Simulation summary

formula; symmetry; system; theory; remark; formation energy [eV/atom]
Mn2Sb2Te5; P-3m1; ferromagnetic configuration; rev-vdW-DF2; -; -0.05
Sn2PdAu5; Pmm2; -; AM05; doubtful: it includes the strain energy of another functional's geometry; -0.13
Ge3Si3N8; P3; -; PET-OMAD-S (machine-learned potential); -; -0.72
BAlPSb; P3m1; -; MACE-MPA-0 (machine-learned potential); -; 0.08
Ni4Mn3Ge4; Immm; -; GGA-PBE; -; -0.16
ZrTiMo2Si4; Pmm2; -; optB88-vdW; -; -0.23
GeMoS2Se2; Cm; -; PET-OMat-S (machine-learned potential); doubtful: it includes the strain energy of another functional's geometry; -0.25
GeTi2C2Sn; P3m1; -; GGA-PBE; -; 0.21
Janus SnSSe; P3m1; -; DFT-LDA; doubtful: it includes the strain energy of another functional's geometry; -0.40
ScGaN2; Imma; -; GGA-PBEsol; -; -1.08
CdAgCu; Imma; -; PET-MAD-S 1.6 (machine-learned potential); -; 0.06
GeSi3O8; Pmm2; -; PW91; doubtful: it includes the strain energy of another functional's geometry; -2.36
Re2W2SeTe7; P3m1; -; r²SCAN; doubtful: it includes the strain energy of another functional's geometry; 0.00
Sn3Mg5Cs2; I4/mmm; -; GGA-PBEsol; -; -0.26
TaFeBa2O6; P4/mmm; -; GGA-PBE; not the ground state; -2.55
Ta3NbC4; Pm-3m; -; MACE-MPA-0 (machine-learned potential); -; -0.61
TaSiC2; P63mc; -; SevenNet-l3i5 (machine-learned potential); -; -0.01
PbCa2Br6; P-3m1; -; LAK; doubtful: it includes the strain energy of another functional's geometry; -2.00
AlGa3N2As2; P3m1; -; GGA-PBEsol; -; -0.25
MoSTe; P-3m1; -; GGA-PBE; doubtful: it includes the strain energy of another functional's geometry; -0.47
ZnCdMg2O4; P4/mmm; -; GGA-PBEsol; -; -1.92
MoTiC; P3m1; -; DFT-LDA; doubtful: it includes the strain energy of another functional's geometry; -0.49
ScCsI4; Cmmm; -; GGA-PBEsol; -; -1.48
SnVS2Se2; P3m1; -; PBE+D3(BJ); -; -0.55
ZnW6SiS6; P-6; -; r²SCAN; doubtful: it includes the strain energy of another functional's geometry; -0.14
CdCaAsI; Pmm2; -; GGA-PBEsol; -; -0.72
Co6HfGe6; P6/mmm; -; DFT-LDA; -; -0.44
BaCsBr3; Pnma; -; r²SCAN; -; -2.45
HfSi2N4; P21/m; -; GGA-PBE; doubtful: it includes the strain energy of another functional's geometry; -1.14
In2ClBr; P4/mmm; -; GGA-PBE; -; -0.75
Ga2InN3; P3m1; -; DFT-LDA; -; -0.54
Ni2ErB2C; I4/mmm; -; PET-OMat-S (machine-learned potential); -; -0.54